Computed values

compound  space group  functional  computed least direct gap [eV]
Li$_{7}$Si$_{2}$O$_{6}$(AsO$_{4}$)  Pmn2$_{1}$, orthorhombic  HSE06 hybrid DFT  6.85